First-principles data

| Formula | Space group | Theory | Bulk elastic modulus [GPa] |
|---|---|---|---|
| Hg4CdTe5 | P3m1, No. 156 | r2SCAN+rVV10 | 43 |
| CaLaFeMoO6 | Pc, No. 7 | r2SCAN+U | 179 |
| SnP2Se6 | R3, No. 146 | r2SCAN+rVV10 | 22 |
| Li2Cu5Si4O14 | P-1 | r2SCAN+U | 84 |
| Fe2Pt | I4/mmm, No. 139 | DFT (r2SCAN) | 195 |
| Fe4Al3 | I4/mmm | DFT (r2SCAN) | 141 |
| Rb2AgVS4 | Fddd, No. 70 | r2SCAN+rVV10 | 21 |
| molybdenum trifluoride | R-3c, No. 167 | r2SCAN+U | 26 |
| orthorhombic MnAl6 | - | DFT (r2SCAN) | 91 |
| P4O7Se | P-1, No. 2 | r2SCAN+rVV10 | 12 |
| Mn2Pd7Sn3 | I4/mmm, No. 139 | DFT (r2SCAN) | 148 |
| Ti4ZnBi2 | I4/mcm, No. 140 | DFT (r2SCAN) | 79 |
| Tl2SnF6 | P-3m1 | r2SCAN+rVV10 | 39 |
| CaCo5As3 | Cmcm, No. 63 | DFT (r2SCAN) | 129 |
| RbCrV2O7 | P2/c, No. 13 | DFT (r2SCAN) | 70 |
| Ba6N3H2Br | C2/m | DFT (r2SCAN) | 37 |
| In3AlP4 | I-42m, No. 121 | r2SCAN+rVV10 | 76 |
| MgZnFe4O8 | R3m | r2SCAN+U | 183 |
| YInO3 | P63cm | r2SCAN+rVV10 | 162 |
| Mn8Al | Fmmm | DFT (r2SCAN) | 82 |
| Zr5CuSb3 | P63/mcm, No. 193 | DFT (r2SCAN) | 124 |
| FeCo4 | I4/m, No. 87 | DFT (r2SCAN) | 202 |
| MnCoAs | Pnma | DFT (r2SCAN) | 91 |
| RbAgTe | P63/mmc, No. 194 | r2SCAN+rVV10 | 28 |